Computed values

At the r2SCAN+U+rVV10 level, AgCoBr3 (R3c) shows a magnetic moment of 0.00 μB per atom.